Within DFT-r2SCAN, Ca2ScAg2 in P4/mbm is found to have an EFG tensor eigenvalue Vzz for Ca of -1.36 ×10²¹ V/m², an electric field gradient asymmetry η at the calcium nucleus of 0.46, an unsigned quadrupole coupling constant (QCC) of Ca of 1.34 MHz, a highest-frequency Ca NQR line of 0.281 MHz, an EFG tensor eigenvalue Vzz for Sc of 1.73 ×10²¹ V/m² and an electric field gradient asymmetry η at the scandium nucleus of 0.00.